At the DFT (LDA) level, As1 K1 Sn1 [P6₃mc] ((101̄0) biaxial strain, ε = +2%) shows a hole conductivity effective mass (directional harmonic mean) of 0.284 m_0, a strain energy Es of 4.364 meV atom⁻¹ and a mean biaxial stress (tension positive) of 1.152 GPa.